Computed values

ωB97X-D3(BJ) gives the gas-phase ligand exchange between Ti(CH3CH(CH3)O)4 and Si2H6 yielding Ti(CH3CH(CH3)O)3(SiH3) and SiH3OCH(CH3)2 an entropy of the singlet transition state relative to the separated reactants at 298 K and 1 bar of -206.2 J/(mol K) and a ΔE_ZPE (singlet TS minus separated reactants) of 9.4 kJ/mol.

DD-r2SCAN gives a Hf–Sr defect pair (Hf_La–Sr_La) in hexagonal lanthanum oxide [#164] (lowest-energy structure taken separately for each charge) (remark: not checked against measurements) a lowest eigenvalue of the elastic dipole tensor in charge state 0 (positive for lattice expansion) of -6.5 eV, an intermediate principal elastic dipole component, charge 0 (sign convention: positive = expansive) of -5.1 eV and a largest principal value of the elastic dipole tensor in charge state 0 (positive for lattice expansion) of 1.8 eV.

LAK on r2SCAN geometries predicts that an In atom (bonded to 6 O; 3.15 Å from the defect) at interstitial H (charge +1; as a hydroxyl; nearest metals In at 2.4 Å, In at 2.4 Å, In at 2.8 Å, In at 2.9 Å and In at 2.9 Å) in amorphous In-Ga mixed oxide with a molar In-to-Ga ratio of 3:1 (remark: such values missed their lab check, which had only other elements; a learned potential made the glass) has a ¹¹⁵In quadrupolar coupling constant C_Q of -278 MHz.

HSE06-D3(BJ)//r2SCAN+rVV10 gives the reaction AlCl3(g) → AlCl2* + Cl* (dissociative adsorption; AlCl2 goes to the In atom and Cl to the N atom) at two bonded surface atoms (bare In and bare N) on clean InN(11-20) (1.40 nm² cell) (remark: r2SCAN+rVV10 missed its lab check on barriers; a lower path may exist) an activation energy from the adsorbed state of 3.63 eV, a transition-state energy relative to the separated reactants of -0.49 eV and an activation energy of the reverse reaction of 0.70 eV.

r2SCAN+rVV10 predicts that Y/Mo co-doped orthorhombic Pbcn HfO2 with 12.5% Y and 6.25% Mo on the cation sites (0 GPa, Hf26Y4Mo2O64 quasirandom supercell, single configuration) has an average Bader charge per Y atom of 2.26 e, an average Bader charge per Hf atom of 2.73 e, an average Bader charge per Mo atom of 2.88 e and an average Bader charge per O atom of -1.34 e.

r2SCAN on r2SCAN+rVV10 geometries predicts that the 6-cation-layer CeO2(111) slab (fluorite, Fm-3m) in vacuum ((1×2) slab cell, clean, 2 Gd-for-Ce substitution and 1 V_O per 102 Å² surface unit cell, dopants at the slab centre) (remark: not checked against measurements) has a solution energy (taking up bixbyite Gd2O3 and giving off fluorite CeO2) of 0.280 eV per Gd and an unsigned change in vacuum-level step relative to the undoped film of 0.11 eV.

RPBE//r2SCAN+rVV10 predicts that the reaction Ni(OCH3)* + Cl* → NiCl(OCH3)(g) at the added Ni atom (originally bonded to 4 Cl) on NiCl2(10-14) with a single extra NiCl2 formula unit (surface unit cell of 1.44 nm²) (remark: not checked against measurements; its electronic state is in doubt) has a desorption energy of the etching product of 0.20 eV.

r2SCAN+rVV10 predicts that the band of the rock of CH3 bonded to Si (mixed with the antisymmetric Si-C stretch of CH3 bonded to Si; the 2nd highest in wavenumber of 3 such; one mode per cell) at the reacting site after the step SiMe3(NMe2) → SiMe3* + NMe2* on MgO(100), clean surface (1.4 nm² supercell) (remark: such values missed their lab check in r2SCAN+rVV10; the product may have lower forms) has a ν̃_harm of 789 cm-1 and a harmonic frequency of the deuterated isotopologue (D replacing H) of 650 cm-1.